{"formula": "WC-type vanadium(III) nitride", "sg": "P-6m2", "case": "(11-20) face, 6.9 Å thick film", "xc": "PBE", "average nearest-neighbor distance ⟨dNN⟩ [Å]": 1.992, "film thickness (nucleus to nucleus) [Å]": 5.295, "minimum interatomic distance [Å]": 1.908}
{"formula": "L10 iron platinum", "sg": "P4/mmm", "case": "(110) face, 7.6 Å thick film", "xc": "PBEsol", "surface energy [J m⁻²]": 2.57}
{"formula": "InAlN2", "sg": "P3m1", "case": "(11-20) face, 5.0 Å thick film", "xc": "PBE+D3", "IP [eV]": 5.13}
{"formula": "Ga6AlInO12", "sg": "P1", "xc": "HSE06@PBE", "theoretical bandgap [eV]": 3.91}